Simulation summary

alpha-AgGaO₂, +1.6% [0001] uniaxial strain | LAK | effective mass of electrons 0.32 m0
La₃CuSnSe₇ (space group P6₃), biaxial ε∥ = +2%, (0001) plane | HLE17 | calculated energy band gap 1.0 eV